Simulation summary

LiBH4 (Pnma) was studied in r²SCAN, where its volume per atom equals 8.6 A^3/atom. Within r²SCAN, a (211) slab of SnNbTi2 (P42/mmc) is found to have a work function Φ of 3.86 eV. Within r²SCAN, Ca4SrSi2 (P21/m) is found to have an E_f of -0.44 eV per atom. GaFeNiMgO5 (Cm) was studied in r2SCAN+U, where its ρ equals 5.13 g/cm^3 and its energy relative to competing phases equals 136 meV per atom.